Simulation summary

orthorhombic CuKPuS3 [Cmcm]; r²SCAN; K0: 35 GPa
rhombohedral FrH2K [R-3m]; r2SCAN+rVV10; V/N: 27.3 Å^3/atom
La2ZnMoO6 [P-1]; r2SCAN+U shifted to the HSE06 gap; long-wavelength refractive index: 2.26; high-frequency relative permittivity: 5.11; refractive index n (λ = 589 nm): 2.28; Δn (long-wavelength limit): 0.103; birefringence value (Δn) at λ = 589 nm: 0.107; optical absorption edge at 1 μm⁻¹ (direct transitions only): 1.94 eV
monoclinic Cr2Ni6Pt [C2/m]; r²SCAN; shear modulus μ: 96.7 GPa; modulus of elasticity: 250 GPa; negative ratio of transverse to axial strain: 0.29; ρ: 10.4 g/cm3; modulus of hydrostatic compression: 198 GPa; universal anisotropy factor AU: 0.92